Calculated properties

Task: estimate the transition-state theory on optB88-vdW//r2SCAN+rVV10 result for the reaction MoCl5 → MoCl4* + Cl* at a full inhibitor layer of methanethiol (bound by MeSH → CH3S* + ½ H2; 8.1 per nm²), less one molecule per cell, on bare W(110) surface (surface cell area 1.48 nm², p = 10 Pa) (remark: not checked against measurements; each molecule is taken to wait as the bound ion; the adsorbed precursor is ionized, so this holds only at about one per cell; the reference layer relaxed to a lower form; with estimated vibrations).
Answer: common logarithm of the forward reaction rate coefficient (per second, from the adsorbed state) at 400 °C 1.8

Q: What does transition-state theory on rev-vdW-DF2//r2SCAN+rVV10 give for the reaction TaCl5 → TaCl4* + Cl* at a full inhibitor layer of butanethiol (bound by BuSH → C4H9S* + ½ H2; 5.9 per nm²) on bare Mo(110) surface (surface cell area 1.54 nm², p = 10 Pa) (remark: not checked against measurements; from a constrained structure, not a true saddle; its electronic state is in doubt; the inhibitors move aside, over an unknown barrier; the top may be a constrained point on the way into the layer; with estimated vibrations)?
A: The common logarithm of the forward reaction rate coefficient (per second, from the adsorbed state) at 400 °C is -13.1.

Task: estimate the transition-state theory on rev-vdW-DF2//r2SCAN+rVV10 result for the reaction [C4H9O3P]H* + Hf(MeCp)2Me(OMe) → [C4H9O3P]Hf(MeCp)2(OMe)* + CH4 (Hf(MeCp)2Me(OMe) = methoxo(methyl)bis(methylcyclopentadienyl)hafnium) at a full inhibitor layer of butylphosphonic acid (bound by BuPO3H2 → PC4H10O3* + ½ H2; 5.4 per nm²) on bare Cu(111) (1.48 nm² cell, gas at 10 Pa) (remark: not checked against measurements; from a constrained structure, not a true saddle; with estimated vibrations).
Answer: common logarithm of the forward reaction rate coefficient (per second, from the adsorbed state) at 250 °C -35.8

Q: What does transition-state theory on optB88-vdW//r2SCAN+rVV10 give for the reaction O-[C3H9Si]* + HfCp(NMe2)3 → O-Hf(C5H5)(NMe2)2* + [C3H9Si]NMe2 (HfCp(NMe2)3 = (cyclopentadienyl)tris(dimethylamido)hafnium) at a full inhibitor layer of (dimethylamino)trimethylsilane (bound by SiMe3(NMe2) + H* → SiC3H9* + C2H7N; 2.8 per nm²), less one molecule per cell, on amorphous SiO2 with 4.1 OH per nm² (1.45 nm² cell, gas at 10 Pa) (remark: not checked against measurements; one patch of a glass that a learned potential made; the slab has a lower form; with estimated vibrations)?
A: The common logarithm of the forward reaction rate coefficient (per second, from the adsorbed state) at 250 °C is -14.4.

Task: estimate the transition-state theory on rev-vdW-DF2//r2SCAN+rVV10 result for the reaction N-H* + RuO4 → N-RuO3(OH)* on amorphous Si3N4 functionalized with fluorine at 4.3 atoms/nm² and NH at 4.3 groups/nm² (surface cell area 1.16 nm², p = 10 Pa) (remark: this method missed its lab check on sticking probabilities; a lower path may exist; its edge-sharing tetrahedra may be unusually reactive; one patch of a glass that a learned potential made; the slab has a lower form; with estimated vibrations).
Answer: common logarithm of the forward reaction rate coefficient (per second, from the adsorbed state) at 250 °C -5.8

Q: What does transition-state theory on ωB97M-V//r2SCAN+rVV10 give for the reaction [C2H5O]* + Ru(EtCp)2 → EtCp* + [C2H5O]Ru(EtCp) (Ru(EtCp)2 = bis(ethylcyclopentadienyl)ruthenium) at a full inhibitor layer of ethanol (bound by EtOH + OH* → C2H5O* + H2O; 4.5 per nm²), less one molecule per cell, on hydroxylated monoclinic ZrO2(-111), with 4.5 bridging OH per nm² (1.33 nm² cell, gas at 10 Pa) (remark: not checked against measurements; a higher saddle may lie on the way; from a constrained structure, not a true saddle; the constraint may raise the top; with estimated vibrations)?
A: The common logarithm of the forward reaction rate coefficient (per second, from the adsorbed state) at 250 °C is -28.9.

Task: estimate the transition-state theory on HSE06-D3(BJ)//r2SCAN+rVV10 result for the reaction Ge-H* + BCl3 → Ge-BCl2* + HCl on H-capped germanium (100)-(2×1) surface, one H on each atom of the dimers (surface cell area 1.28 nm², p = 10 Pa) (remark: r2SCAN+rVV10 missed its lab check on sticking probabilities; with estimated vibrations).
Answer: common logarithm of the forward reaction rate coefficient (per second, from the adsorbed state) at 250 °C -0.6

Task: estimate the transition-state theory on HSE06-D3(BJ)//r2SCAN+rVV10 result for the reaction [C5HF6O2]* + MoO2Cl2 → Cl* + [C5HF6O2]MoO2Cl at a full inhibitor layer of hexafluoroacetylacetone (enol) (bound by Hhfac + OH* → C5HO2F6* + H2O; 2.7 per nm²), less one molecule per cell, on amorphous Al2O3 with 7.2×10¹⁴ OH/cm² (surface cell area 1.11 nm², p = 10 Pa) (remark: not checked against measurements; from a constrained structure, not a true saddle; one patch of a glass that a learned potential made; the constraint may raise the top; the products lie above the transition state; the slab has a lower form; with estimated vibrations).
Answer: common logarithm of the forward reaction rate coefficient (per second, from the adsorbed state) at 400 °C 2.7

Task: estimate the transition-state theory on HSE06-D3(BJ)//r2SCAN+rVV10 result for the reaction O-H* + HfCp2Me2 → O-Hf(C5H5)2Me* + CH4 (HfCp2Me2 = bis(cyclopentadienyl)dimethylhafnium) at a full inhibitor layer of butanethiol (bound by BuSH + OH* → C4H9S* + H2O; 3.3 per nm²) on amorphous HfO2 with 6.7 OH per nm² (1.19 nm² cell, gas at 10 Pa) (remark: not checked against measurements; a spectator ligand has slipped on or left its metal; a surface atom is drawn up, over an unknown barrier; an unconfirmed saddle; one patch of a glass that a learned potential made; with estimated vibrations).
Answer: common logarithm of the forward reaction rate coefficient (per second, from the adsorbed state) at 250 °C -11.2

Q: What does transition-state theory on rev-vdW-DF2//r2SCAN+rVV10 give for the reaction [C6H6N]* + RuCp2 → C5H5* + [C6H6N]Ru(C5H5) (RuCp2 = bis(cyclopentadienyl)ruthenium) at a full inhibitor layer of aniline (bound by aniline → C6H6N* + ½ H2; 4.5 per nm²) on clean TiN (100) facet (surface cell area 1.78 nm², p = 10 Pa) (remark: not checked against measurements; from a constrained structure, not a true saddle; its electronic state is in doubt; with estimated vibrations)?
A: The common logarithm of the forward reaction rate coefficient (per second, from the adsorbed state) at 250 °C is -35.4.

Task: estimate the transition-state theory on optB88-vdW//r2SCAN+rVV10 result for the reaction Ru(tmm)(CO)3 → Ru(tmm)(CO)3* (between the inhibitors; Ru(tmm)(CO)3 = tricarbonyl(trimethylenemethane)ruthenium) at a full inhibitor layer of trimethylamine (bound by NMe3 → C3H8N* + ½ H2; 3.2 per nm²), less one molecule per cell, on bare Ru(0001) surface (surface cell area 1.57 nm², p = 10 Pa) (remark: not checked against measurements; from a constrained structure, not a true saddle; the top may be a constrained point on the way into the layer; with estimated vibrations).
Answer: common logarithm of the forward reaction rate coefficient (per second, from the adsorbed state) at 250 °C 10.3

Q: What does transition-state theory on ωB97M-V//r2SCAN+rVV10 give for the reaction B2H6 → B2H5* + H* on Si0.5Ge0.5(100)-2×1 surface with one chlorine atom bonded to each end of every dimer (surface cell area 1.22 nm², p = 10 Pa) (remark: r2SCAN+rVV10 missed its lab check on sticking probabilities; a lower path may exist; one random arrangement of the alloy; with estimated vibrations)?
A: The common logarithm of the forward reaction rate coefficient (per second, from the adsorbed state) at 250 °C is -9.1.

Q: What does transition-state theory on HSE06-D3(BJ)//r2SCAN+rVV10 give for the reaction B2H6 → B2H5* + H* (opening one of the surface's Si-Si bonds) on H/Si(110) (1 H on each first-layer Si) (surface cell area 1.25 nm², p = 10 Pa) (remark: r2SCAN+rVV10 missed its lab check on sticking probabilities; with estimated vibrations)?
A: The common logarithm of the forward reaction rate coefficient (per second, from the adsorbed state) at 250 °C is -13.8.

Task: estimate the transition-state theory on rev-vdW-DF2//r2SCAN+rVV10 result for the reaction [C5H7O2]* + Ru(EtCp)2 → EtCp* + [C5H7O2]Ru(EtCp)* (Ru(EtCp)2 = bis(ethylcyclopentadienyl)ruthenium) at a full inhibitor layer of acetylacetone (enol) (bound by Hacac + OH* → C5H7O2* + H2O; 2.8 per nm²) on Cu2O(100) with 5.6×10¹⁴ cm⁻² bridging OH (copper native oxide model) (surface cell area 1.43 nm², p = 10 Pa) (remark: not checked against measurements; from a constrained structure, not a true saddle; the constraint may raise the top; with estimated vibrations).
Answer: common logarithm of the forward reaction rate coefficient (per second, from the adsorbed state) at 250 °C -18.2

Q: What does transition-state theory on HSE06-D3(BJ)//r2SCAN+rVV10 give for the reaction Ru(dmpd)2 → Ru(dmpd)* + dmpd* (Ru(dmpd)2 = bis(2,4-dimethylpentadienyl)ruthenium) on a-MoO3 with 4.1 OH/nm² (Mo native oxide model) (surface cell area 1.46 nm², p = 10 Pa) (remark: r2SCAN+rVV10 missed its lab check on sticking probabilities; a structure isn't fully relaxed; from a constrained structure, not a true saddle; includes a surface proton's move; its electronic state is in doubt; one patch of a glass that a learned potential made; with estimated vibrations)?
A: The common logarithm of the forward reaction rate coefficient (per second, from the adsorbed state) at 250 °C is -10.0.

Q: What does transition-state theory on ωB97M-V//r2SCAN+rVV10 give for the reaction O-H* + HfCp(NMe2)3 → O-Hf(NMe2)3* + CpH (HfCp(NMe2)3 = (cyclopentadienyl)tris(dimethylamido)hafnium) on a-Si2N2O with NH2, OH and NH surface densities of 1.7, 3.4 and 3.4 nm⁻² (surface cell area 1.18 nm², p = 10 Pa) (remark: r2SCAN+rVV10 missed its lab check on sticking probabilities; its edge-sharing tetrahedra may be unusually reactive; one patch of a glass that a learned potential made; the slab has a lower form; with estimated vibrations)?
A: The common logarithm of the forward reaction rate coefficient (per second, from the adsorbed state) at 250 °C is 2.3.